Computed values

Crystal & Symmetry & Functional & Result \\
\hline
triclinic C$_{6}$H$_{5}$O$_{2}$N & P$\bar{1}$, no. 2 & r2SCAN+rVV10 & hole mass (at 4° from [111]) 1.9 m_e; hole mass (at 16° from [1−10]) 6.8 m_e; hole mass (at 5° from [11−1]) 29 m_e \\
Rb3Dy3TeS8 & R-3m & r2SCAN+rVV10 & hole mass (in the ab plane) 0.83 m_e; hole mass (along c) 9.8 m_e \\
monoclinic FeF$_{4}$ & P2$_{1}$/c, no. 14 & r2SCAN+U+rVV10 & hole mass (along c) 4.5 m_e; hole mass (along b) 4.8 m_e \\
trigonal Na$_{2}$CoCuH$_{6}$ & P$\bar{3}$m1, no. 164 & r2SCAN meta-GGA & hole mass (in the ab plane) 2.7 m_e; hole mass (along c) 0.74 m_e \\
PbSb2O6-type SrSb2O6 & P-31m & r2SCAN meta-GGA & hole mass (in the ab plane) 8.2 m_e; hole mass (along c) 3.1 m_e \\
trigonal MnBPO$_{4}$(OH)$_{2}$ & P3$_{1}$21, no. 152 & r2SCAN+U & hole mass (in the ab plane) 44 m_e; hole mass (along c) 32 m_e \\
triclinic CdV$_{2}$O$_{2}$F$_{8}$ & P$\bar{1}$, no. 2 & r2SCAN+rVV10 & hole mass (at 8° from [110]) 3.5 m_e; hole mass (at 11° from [1−1−1]) 21 m_e; hole mass (at 10° from [01−1]) 42 m_e \\
tetragonal BaBi$_{2}$Al$_{4}$O$_{12}$ & I4/m, no. 87 & r2SCAN meta-GGA & hole mass (in the ab plane) 2.4 m_e; hole mass (along c) 3.1 m_e \\
rhombohedral FrGdTe$_{2}$ & R$\bar{3}$m, no. 166 & r2SCAN+rVV10 & hole mass (in the ab plane) 0.46 m_e; hole mass (along c) 3.9 m_e \\
triclinic (H$_{3}$O)C$_{2}$O$_{2}$Cl$_{2}$F·5H$_{2}$O & P$\bar{1}$, no. 2 & r2SCAN+rVV10 & hole mass (at 7° from b) 11 m_e; hole mass (at 10° from [101]) 16 m_e \\
trigonal PbHgCdF$_{6}$ & P$\bar{3}$1c, no. 163 & r2SCAN meta-GGA & hole mass (in the ab plane) 1.5 m_e; hole mass (along c) 1.3 m_e \\
BaPtS6 & P-1 & r2SCAN+rVV10 & hole mass (at 8° from c) 0.50 m_e; hole mass (at 16° from [1−10]) 5.3 m_e; hole mass (at 12° from [110]) 11 m_e \\
tetragonal K$_{3}$ZnBr$_{5}$ & I4/mcm, no. 140 & r2SCAN+rVV10 & hole mass (in the ab plane) 2.6 m_e; hole mass (along c) 3.0 m_e \\
monoclinic Ni$_{5}$(Se$_{2}$O$_{5}$)$_{2}$(HSeO$_{3}$)$_{2}$Cl$_{4}$ & C2/c, no. 15 & r2SCAN+U & hole mass (at 5° from c) 3.6 m_e; hole mass (at 5° from the normal to the bc plane) 11 m_e; hole mass (along b) 26 m_e \\
monoclinic BaNdReN$_{4}$ & P2$_{1}$/m, no. 11 & r2SCAN meta-GGA & hole mass (along b) 1.4 m_e; hole mass (at 7° from the normal to the ab plane) 9.2 m_e; hole mass (at 7° from a) 14 m_e \\
monoclinic Tl$_{3}$NdBi$_{2}$S$_{6}$ & C2/m, no. 12 & r2SCAN+rVV10 & hole mass (at 12° from [10−1]) 0.80 m_e; hole mass (at 17° from [101]) 1.0 m_e; hole mass (along b) 1.2 m_e \\
brownmillerite Sr$_{2}$Mn$_{2}$O$_{5}$ & Ima2, no. 46 & r2SCAN+U & hole mass (along a) 1.2 m_e; hole mass (along c) 3.1 m_e; hole mass (along b) 6.4 m_e \\
trigonal C$_{6}$H$_{18}$Cl$_{2}$N$_{18}$O$_{4}$Zn & P3, no. 143 & r2SCAN+rVV10 & hole mass (along c) 2.9 m_e \\
monoclinic CdSeCl & P2/m, no. 10 & r2SCAN+rVV10 & hole mass (along b) 0.30 m_e; hole mass (at 2° from the normal to the bc plane) 1.3 m_e; hole mass (at 2° from c) 5.8 m_e \\
Rb2Mg2InBr7 & I4/mmm & r2SCAN+rVV10 & hole mass (in the ab plane) 1.6 m_e \\
orthorhombic ZnInON & Pmc2$_{1}$, no. 26 & r2SCAN meta-GGA & hole mass (along c) 0.83 m_e; hole mass (along a) 3.3 m_e; hole mass (along b) 3.8 m_e \\
orthorhombic NaLiHgBr$_{4}$ & Imma, no. 74 & r2SCAN+rVV10 & hole mass (along a) 0.99 m_e; hole mass (along c) 2.2 m_e; hole mass (along b) 4.8 m_e \\
triclinic C$_{17}$H$_{19}$IN$_{2}$O & P$\bar{1}$, no. 2 & r2SCAN+rVV10 & hole mass (at 10° from b) 11 m_e; hole mass (at 10° from [10−1]) 35 m_e \\
monoclinic C$_{14}$H$_{16}$N$_{2}$NiO$_{6}$ & P2$_{1}$/c, no. 14 & r2SCAN+rVV10 & hole mass (at 2° from a) 9.4 m_e; hole mass (along b) 16 m_e \\
CsAgBe2F6 & C2/c & r2SCAN meta-GGA & hole mass (at 6° from c) 17 m_e; hole mass (along b) 48 m_e \\
orthorhombic K$_{2}$CdF$_{4}$ & Pbam, no. 55 & r2SCAN meta-GGA & hole mass (along c) 8.4 m_e; hole mass (along b) 9.9 m_e; hole mass (along a) 19 m_e \\
trigonal Cs$_{2}$AgLaI$_{6}$ & P$\bar{3}$m1, no. 164 & r2SCAN+rVV10 & hole mass (in the ab plane) 1.3 m_e; hole mass (along c) 4.6 m_e \\
KNa2AuS2 & Pnnm & r2SCAN+rVV10 & hole mass (along a) 0.63 m_e; hole mass (along b) 3.9 m_e; hole mass (along c) 12 m_e \\
triclinic C$_{22}$H$_{20}$Br$_{2}$N$_{4}$O$_{6}$S$_{2}$ & P$\bar{1}$, no. 2 & r2SCAN+rVV10 & hole mass (at 2° from [10−1]) 2.2 m_e \\
Co2(AsO4)Cl & P21/m & r2SCAN+U & hole mass (along [101]) 2.5 m_e; hole mass (along b) 11 m_e; hole mass (at 18° from [10−1]) 26 m_e \\
hexagonal K$_{5}$AgP$_{2}$ & P6$_{3}$/mmc, no. 194 & r2SCAN+rVV10 & hole mass (in the ab plane) 2.6 m_e; hole mass (along c) 12 m_e \\
monoclinic RbLiTlCl$_{3}$ & P2$_{1}$/m, no. 11 & r2SCAN+rVV10 & hole mass (along b) 5.7 m_e; hole mass (at 2° from [101]) 6.7 m_e \\